Computed values

[GGA-PBEsol] Ti3Fe4Sn (P4/mmm) (remark: doubtful: two programs disagree under PBEsol): refractive index n (λ = 589 nm) = 4.612, optical constant k at λ = 589 nm = 3.594, optical constant k at λ = 193 nm = 2.412
[rev-vdW-DF2] γ-GeTe (Pnma), at 2 GPa (remark: doubtful): refractive index n (λ = 589 nm) = 2.755; vs expt.: GeTe (distorted rock-salt, R3m) at ambient pressure: refractive index 6 (electronic part, low-frequency (long-wavelength) limit)
[GGA-PBEsol] Sr2SnPtO6 (Fm-3m) (remark: doubtful: two programs disagree under PBEsol): refractive index n (λ = 589 nm) = 2.447
[GGA-PBEsol] Zn2N (P4_2/mnm) (remark: doubtful: two programs disagree under PBEsol): refractive index n (λ = 589 nm) = 2.112, optical constant k at λ = 589 nm = 1.223, optical constant k at λ = 193 nm = 1.863